First-principles data

r²SCAN gives Si3C (Cmcm) a density of states within about 0.4 eV of the Fermi level of 0.090 states/eV per atom.

PET-OMAD-S (machine-learned potential) predicts that Ti3VCN3 (R3m) has a volume of 9.2 Å³/atom.

PET-OMAD-S (machine-learned potential) predicts that intermetallic Pd4Ag5(001) surface (I4/mmm) (film thickness 6.0 Å) has a surface energy of 1.42 J/m2.

r²SCAN predicts that Sn3Sb2As (I4/mmm) has an energy of formation of 0.02 eV/atom.